Calculated properties

| Formula | Symmetry | Case | Theory | Remark | Result |
|---|---|---|---|---|---|
| Ni5Ir | P-62m | under biaxial strain of +1.5% in the (0001) plane | r2SCAN | - | density of states within about 0.2 eV of the Fermi energy 1.273 states/eV per atom; spin polarization P close to the Fermi level -75.89 %; maximum local spin moment 0.895 μ_B; atomic orbital magnetic moment (most magnetic element) 0.127 μ_B; strain energy 7.237 meV per atom; avg. in-plane stress (+ = tension) 6.053 GPa |
| ZrV5 | Cmmm | - | LDA | - | density of states within about 0.2 eV of the Fermi energy 1.725 states/eV per atom |
| NbTiSr2O6 | I4/m | - | PBEsol | - | density of states within about 0.2 eV of the Fermi energy 0.211 states/eV per atom |
| Pb4Sc2Y | Immm | - | r2SCAN | - | density of states within about 0.2 eV of the Fermi energy 0.513 states/eV per atom |
| Cu2MgSiTe4 | Amm2 | - | HSE06 | - | density of states within about 0.2 eV of the Fermi energy 0.098 states/eV per atom |
| BaCaPt | P4/nmm | - | r2SCAN | doubtful | density of states within about 0.2 eV of the Fermi energy 0.509 states/eV per atom |
| InCaF6 | Fm-3m | under biaxial strain of +3% in the (001) plane | SCAN | doubtful: the average over energy may be far from the value at the Fermi level itself, and can even change the other way | density of states within about 0.2 eV of the Fermi energy 1.820 states/eV per atom |
| AlNi6Te2 | I4mm | -1.5% strain applied along the [001] axis | MS-PBEl | - | density of states within about 0.2 eV of the Fermi energy 0.618 states/eV per atom |
| BiNiNb2 | P2_1/m | under biaxial strain of +0.5% in the (010) plane | HSE06 | - | density of states within about 0.2 eV of the Fermi energy 0.530 states/eV per atom; strain energy 0.333 meV per atom; avg. in-plane stress (+ = tension) 0.484 GPa |
| AuAg5La4 | Amm2 | - | HSE06 | - | density of states within about 0.2 eV of the Fermi energy 0.685 states/eV per atom |
| AsSb5 | Cm | under biaxial strain of -0.8% in the (001) plane | rev-vdW-DF2 | - | density of states within about 0.2 eV of the Fermi energy 0.147 states/eV per atom; strain energy 0.574 meV per atom; avg. in-plane stress (+ = tension) -0.348 GPa |
| Ni3PtFe2Re4 | P4mm | with the lattice vectors of Mn4Fe2PtNi3 | r2SCAN | - | density of states within about 0.2 eV of the Fermi energy 0.919 states/eV per atom; spin polarization P close to the Fermi level 0.77 %; maximum local spin moment 2.401 μ_B |
| SnHg2S2Te | I4/mmm | external pressure of 4.5 GPa | HSE06 | - | density of states within about 0.2 eV of the Fermi energy 0.221 states/eV per atom |
| EuMgAl3 | I-4m2 | - | HSE06 | - | density of states within about 0.2 eV of the Fermi energy 0.217 states/eV per atom; spin polarization P close to the Fermi level -6.55 %; G_VRH 40.92 GPa; modulus of elasticity (Hill average) 96.97 GPa; elastic stiffness coefficient c11 87.40 GPa; elastic stiffness coefficient c12 30.90 GPa |
| Pt3Ta | Pm-3m | under biaxial strain of -1% in the (110) plane | LAK | - | density of states within about 0.2 eV of the Fermi energy 1.124 states/eV per atom; average band velocity magnitude at EF 2.694 10⁵ m/s |
| CuV | P4/mmm | - | PBEsol | - | density of states within about 0.2 eV of the Fermi energy 1.088 states/eV per atom; average band velocity magnitude at EF 4.043 10⁵ m/s; elastic stiffness coefficient c11 332.1 GPa; elastic stiffness coefficient c12 70.74 GPa; elastic stiffness coefficient c13 157.4 GPa; elastic stiffness coefficient c33 249.3 GPa |
| MoPd8 | I4/mmm | -1.5% biaxial strain in the (001) plane | r2SCAN | doubtful: the average over energy may be far from the value at the Fermi level itself, and can even change the other way | density of states within about 0.2 eV of the Fermi energy 0.769 states/eV per atom |
| GaCe | Cmcm | +2% equibiaxial strain in (001), other strain components zero | rMS-RPBEl | - | density of states within about 0.2 eV of the Fermi energy 1.877 states/eV per atom; average band velocity magnitude at EF 1.082 10⁵ m/s; spin polarization P close to the Fermi level 68.68 %; maximum local spin moment 0.846 μ_B |
| Sn2Ni5 | P4/mmm | with the lattice vectors of Pt5Sn2 | mBEEF | doubtful: the cell isn't fully relaxed | density of states within about 0.2 eV of the Fermi energy 0.687 states/eV per atom |
| PtSnNbSe6 | R3 | with the lattice vectors of NbSnPtS6 | LDA | - | density of states within about 0.2 eV of the Fermi energy 0.478 states/eV per atom |
| AgMo | Pm-3m | - | WC | - | density of states within about 0.2 eV of the Fermi energy 1.375 states/eV per atom; average band velocity magnitude at EF 3.996 10⁵ m/s |
| Cu2GeSTe2 | Imm2 | +2.25% shear strain between [100] and [010] | PBEsol | - | density of states within about 0.2 eV of the Fermi energy 0.263 states/eV per atom; strain energy 0.670 meV per atom; shear stress τ 0.409 GPa |
| IrBaSiO6 | P312 | [0001]–[11-20] shear strain: +6.75% | rev-vdW-DF2 | - | density of states within about 0.2 eV of the Fermi energy 0.650 states/eV per atom; spin polarization P close to the Fermi level 27.39 %; maximum local spin moment 0.774 μ_B |
| CuCaOSe | P4/nmm | with the lattice vectors of CaCuOTe | r2SCAN | doubtful | density of states within about 0.2 eV of the Fermi energy 0.968 states/eV per atom |
| BiInAu2 | P4/mmm | -1.5% strain applied along the [100] axis | PBEsol | - | density of states within about 0.2 eV of the Fermi energy 0.428 states/eV per atom; average band velocity magnitude at EF 9.997 10⁵ m/s; strain energy 0.257 meV per atom; uniaxial stress (tension positive) 0.070 GPa |
| CuCo5MoTa | P4/mmm | - | PBEsol | - | density of states within about 0.2 eV of the Fermi energy 0.571 states/eV per atom; spin polarization P close to the Fermi level -7.74 %; G_VRH 135.6 GPa; modulus of elasticity (Hill average) 347.5 GPa; elastic stiffness coefficient c11 394.2 GPa; elastic stiffness coefficient c12 186.0 GPa |
| Al5Ni3 | C2/m | - | PBEsol | - | density of states within about 0.2 eV of the Fermi energy 0.327 states/eV per atom |
| CuCoWNb | Pmm2 | with the lattice vectors of NbWIrCu | MS-B86bl | - | density of states within about 0.2 eV of the Fermi energy 0.782 states/eV per atom; average band velocity magnitude at EF 3.327 10⁵ m/s |
| Fe3Pd2Co3 | P3m1 | - | SCAN+rVV10 | - | density of states within about 0.2 eV of the Fermi energy 0.824 states/eV per atom; spin polarization P close to the Fermi level -66.29 %; maximum local spin moment 2.919 μ_B |
| Ga2ZnHf | P4/mmm | - | HSEsol | - | density of states within about 0.2 eV of the Fermi energy 0.221 states/eV per atom; average band velocity magnitude at EF 10.04 10⁵ m/s |
| Al8Ir | I4/mmm | under biaxial strain of -2.25% in the (110) plane | LDA | - | density of states within about 0.2 eV of the Fermi energy 0.423 states/eV per atom |
| Mo3RuCN | Imm2 | +1% uniaxial strain along [100] | r2SCAN | doubtful: the average over energy may be far from the value at the Fermi level itself, and can even change the other way | density of states within about 0.2 eV of the Fermi energy 0.652 states/eV per atom |